{"compound": "Zr2Si", "space_group": "I4/mcm", "system": "randomly placed Zr vacancies, 6.2 per 100 lattice sites, or 9% of the Zr sites, begun with parallel moments, atoms at rest, averaged over directions", "method": "PBEsol + Kubo-Greenwood", "remark": "from only one cell; not fully relaxed; relaxed without spin", "residual electrical resistivity of the up-spin subband alone (initial moments taken as spin up) [μΩ·cm]": 270, "spin-resolved residual resistivity for spin opposite to the starting magnetization [μΩ·cm]": 270}
{"compound": "NiAl", "space_group": "Pm-3m", "system": "vanadium atoms randomly occupying aluminum lattice sites, 2.8 per 100 lattice sites, or 6% of the Al sites, begun with parallel moments, atoms at rest, averaged over directions", "method": "LDA + Kubo-Greenwood on PBEsol geometries", "residual electrical resistivity of the up-spin subband alone (initial moments taken as spin up) [μΩ·cm]": 83, "spin-resolved residual resistivity for spin opposite to the starting magnetization [μΩ·cm]": 75}